First-principles data

1. CaS3 [Aea2]: LDA calculated band gap 0.5 eV
2. TiN (titanium mononitride) [P-6m2, hexagonal]: HSE06 (remark: doubtful: it includes the strain energy of another functional's geometry) formation enthalpy -1.6 eV atom⁻¹; vs experiment: TiN (cubic, Fm-3m): formation enthalpy -338 kJ/mol (298 K)